{"formula": "ZnIn2SnO6", "sg": "Ibca", "xc": "r2SCAN+rVV10", "energy above the convex hull of competing phases [meV per atom]": 31}
{"formula": "Ni7Fe10O24", "sg": "C2/m", "xc": "r2SCAN+U", "net spin moment [Bohr magnetons per atom]": 0.00}